DFT results

SevenNet-l3i5+D3(BJ) (machine-learned potential) run on MgO₃Zn₂ (space group Cm, no. 8), Cm order with 39% unlike pairs finished: mean atomic volume = 12.1 Å^3/atom
DFT (LDA) run on MoPtS₄, two-dimensional structure finished: electron work function = 5.47 eV